Calculated properties

When CdPbF6 (No. 148) is calculated with r²SCAN, the bulk over shear modulus is 1.34, the longitudinal sound speed is 2.53 km/s, the transverse sound speed is 1.55 km/s, the mean sound speed is 1.71 km/s, the Debye temperature is 203 K and the minimum lattice thermal conductivity is 0.50 W/(m K).
When La2Ni9Al16 (Immm) is calculated with r²SCAN, the electrons per atom (filled shells, La 5d) is 2.4, the band centre from the Fermi level (filled shells, La 5d) is -2.42 eV, the electrons per atom (filled shells, La 4f) is 0.2, the band centre from the Fermi level (filled shells, La 4f) is -1.69 eV, the electrons per atom (filled shells, Ni 3d) is 8.9 and the band centre from the Fermi level (filled shells, Ni 3d) is -2.28 eV.
We ran r²SCAN+rVV10 on NaLaZnTe3 (Cmcm) and found that its mean Bader basin volume (Na) is 11.2 Å³, its mean Bader basin volume (La) is 23.1 Å³, its mean Bader basin volume (Zn) is 16.9 Å³ and its mean Bader basin volume (Te) is 47.3 Å³.
When Sc3SiN2 (No. 194) is calculated with r²SCAN (remark: metallic, and in good metals electrons carry most of the heat), the bulk over shear modulus is 1.34, the longitudinal sound speed is 8.93 km/s, the transverse sound speed is 5.46 km/s, the mean sound speed is 6.03 km/s, the Debye temperature is 748 K and the minimum lattice thermal conductivity is 1.9 W/(m K).
We ran r²SCAN+rVV10 on PaFr5Se5 (No. 12) and found that its mean Bader charge (Fr) is 0.76 e, its mean Bader charge (Pa) is 2.20 e and its mean Bader charge (Se) is -1.20 e.
When ordered Cs0.5K1.5ZnSn (No. 6) is calculated with r²SCAN shifted to the HSE06 gap, the theoretical onset above band gap is 0.22 eV, the onset of direct absorption at 10 per μm is 1.74 eV, the direct absorption at 589 nm is 38 per μm and the efficiency of an ideal solar cell 0.5 μm thick by direct absorption is 18.1 %.
We ran r²SCAN + SOC on Al4CeC4 (No. 87) and found that its valence spin splitting is 0.00 meV, its valence spin splitting coefficient α is 0.00 eV Å, its conduction spin splitting is 0.00 meV and its conduction spin splitting coefficient α is 0.00 eV Å.
When SiSF2 (No. 52) is calculated with r²SCAN+rVV10, the volume is 18 Å³ per atom.